DFT results

We ran DFT (PBEsol) on AlB2GaN4 in Amm2, #38 (+2% uniaxial strain parallel to [100]) and found that its minimum optical phonon frequency ω_min at the Γ point (imaginary modes negative) is 198.6 cm-1, its average ε∞ is 5.171 and its directionally averaged long-wavelength refractive index is 2.274.